Simulation summary

Sc3Al2N5 in R-3m, (0001) biaxial strain, ε_∥ = +3%, ε_⊥ = 0 | DFT-PBEsol (remark: without LO-TO splitting) | highest phonon wavenumber at q = 0 (without LO–TO splitting): 685 cm^-1
HfVZn in P4/nmm | DFT-r2SCAN | ρλ figure of merit for c-axis transport: 33.51 10⁻¹⁶ Ω m²
LuRu2Ga2B in P4/mmm | MS2 | N(E) within ~0.2 eV of E_F: 0.297 states/eV per atom
Cd3AsBr2Cl in Pm | DFT-r2SCAN | lowest q = 0 optical phonon frequency ν_opt (minus sign if imaginary): 24.41 cm^-1
In4PN2Sb in P-4m2 | DFT-r2SCAN | mass density: 6.025 g/cc | ⟨d_NN⟩: 2.342 angstrom | cell parameter a: 3.903 angstrom | cell length c: 11.58 angstrom | average distance from the N site to its 4 nearest neighbors: 2.242 angstrom
CsSnSbBr6 in P312 | DFT-HSE06 | calculated bandgap energy: 3.23 eV
Zn4S3Te in R3m | DFT-r2SCAN | cell parameter a: 3.942 angstrom | cell length c: 38.66 angstrom | mass density: 4.646 g/cc | ⟨d_NN⟩: 2.363 angstrom
CoAg3C6N6 in P-31m | DFT (LDA) (remark: doubtful: it relaxed to a cell whose proportions differ from the given one's by over 8%) | enthalpy of formation: 0.38 eV per atom
Cr2Ir in Cmcm, +2.25% shear strain between [100] and [010] | DFT-r2SCAN | lowest q = 0 optical phonon frequency ν_opt (minus sign if imaginary): 100.2 cm^-1
ZrGe2O6 in P-31m, [11-20], [0001] shear strain component = +4.5% | HISS+SOC | calculated bandgap energy: 6.12 eV
BaLaPd2Sb2 in P-3m1 | DFT-r2SCAN | cell parameter a: 4.607 angstrom | cell length c: 9.115 angstrom | mass density: 7.261 g/cc | ⟨d_NN⟩: 2.933 angstrom
PbZn3TeSe2S in Pm | DFT-HSE06 | volume per atom: 26.5 Å^3/atom
SrAuSb in P-6m2, +1.6% [11-20] uniaxial strain, lateral dimensions fixed | MACE-MPA-0 (machine-learned potential) | lowest q = 0 optical phonon frequency ν_opt (minus sign if imaginary): 29.10 cm^-1
FrYO2 in P6_3/mmc | DFT-HSE06 | volume per atom: 19.1 Å^3/atom
TiVMo2O6 in R3, +3.6% biaxial strain in the (0001) plane | DFT-r2SCAN (remark: doubtful: two programs disagree under PBEsol) | ⟨d_NN⟩: 2.028 angstrom | shortest O–neighbor distance in the first coordination shell: 1.998 angstrom | longest O–neighbour distance in the first coordination sphere: 2.114 angstrom | strain perpendicular to the (0001) plane: -5.558 %
ScGaCu2O4 in P-6m2, superlattice with 2/2 periodicity | DFT-PBEsol | relative permittivity ε_r (electronic contribution, averaged over directions): 6.050 | lattice thermal conductivity (κ_xx + κ_yy + κ_zz)/3 at room temperature: 10.60 W/(m·K) | κ_ph(300 K) perpendicular to the c axis: 9.180 W/(m·K) | c-axis component of the lattice thermal conductivity tensor at room temperature: 13.45 W/(m·K) | mean κ_lat of the monoisotopic crystal at room temperature: 10.69 W/(m·K) | directionally averaged long-wavelength refractive index: 2.460
NbRhBi in F-43m | DFT-r2SCAN (remark: doubtful) | N(E) within ~0.4 eV of E_F: 0.823 states/eV per atom
Mg3Y in Pm-3m | SCAN | N(E) within ~0.2 eV of E_F: 0.786 states/eV per atom | mean Fermi speed: 5.080 10⁵ m/s
HfNb2Si6 in C222 | PET-OMat-S (machine-learned potential) | lowest q = 0 optical phonon frequency ν_opt (minus sign if imaginary): 109.2 cm^-1
FeMoAl in P-3m1 | EAM (force field) (remark: not the ground state; doubtful: it relaxed to a cell whose proportions differ from the given one's by over 8%) | polycrystalline shear modulus in the Voigt-Reuss-Hill approximation: 45.17 GPa | Young's modulus E in the Hill approximation: 120.5 GPa | elastic stiffness constant C11: 192.2 GPa | elastic stiffness constant C12: 89.45 GPa | elastic stiffness constant C13: 75.91 GPa | elastic stiffness constant C33: 223.1 GPa
Ga6AsP3Sb2 in P1 | PET-MAD-S 1.6+D3(BJ) (machine-learned potential) (remark: without LO-TO splitting) | highest phonon wavenumber at q = 0 (without LO–TO splitting): 363 cm^-1
La4Hg3Ga in R-3m | PET-OMAD-S (machine-learned potential) (remark: without LO-TO splitting) | highest phonon wavenumber at q = 0 (without LO–TO splitting): 117 cm^-1
SnSiGe2 in Pmn2_1 | DFT (LDA) | highest Gamma-point phonon wavenumber of the calculated cell: 389.6 cm^-1 | mixing energy relative to SnGe and SiGe in the Pmna structure: 36.54 meV/atom
Lu2TaNbSe8 in C2 | N12 | enthalpy of formation: -0.93 eV per atom
VSnPtSe6 in Cm | r2SCAN+D3(BJ) | lowest q = 0 optical phonon frequency ν_opt (minus sign if imaginary): 56.59 cm^-1
NiAu4Ag in P4/mmm, [100], [001] shear strain component = +3% | MACE-MPA-0 (machine-learned potential) | lowest q = 0 optical phonon frequency ν_opt (minus sign if imaginary): 40.70 cm^-1
TaNb2W3 in P4/mmm | DFT-r2SCAN (remark: without LO-TO splitting) | highest phonon wavenumber at q = 0 (without LO–TO splitting): 249 cm^-1
MgZn2O3 in I4/mmm, (001) plane strained biaxially by +1.5% | rigid-ion Morse (force field) | volume per atom: 9.4 Å^3/atom
SrAgCu2 in R-3m | DFT-PBEsol | lowest q = 0 optical phonon frequency ν_opt (minus sign if imaginary): 63.68 cm^-1 | basal-plane ρ_e-ph at room temperature: 8.155 μΩ cm | phonon-limited resistivity along the c axis at room temperature: 26.62 μΩ cm | e-ph coupling constant: 0.297 | mean free path l_e of conduction electrons at room temperature: 12.68 nm
Au3AsTe4 in I-42m, +2.25% biaxial strain in the (001) plane, other dimensions held | PET-OMAD-S (machine-learned potential) | lowest q = 0 optical phonon frequency ν_opt (minus sign if imaginary): 10.32 cm^-1
NiGe2 (nickel digermanide) in Fm-3m | DFT-PBEsol | volume per atom: 15.2 Å^3/atom
Mg2Cd2HgSe5 in Imm2 | CAM-B3LYP+SOC | volume per atom: 27.9 Å^3/atom